First-principles data

With r2SCAN, we obtain for NbSn2 [#140] a shear modulus of 56 GPa and a Young's modulus of 143 GPa. Calculations on Co24TaSe50 [#164] with r²SCAN+rVV10 yield a shear modulus of 26 GPa and a Young's modulus of 69 GPa.